LDA gives Ce2YCd9 (Immm) (remark: doubtful: it includes the strain energy of another functional's geometry) an energy of mixing from CeCd3 and YCd3 in the Fm-3m structure of 5.647 meV/atom.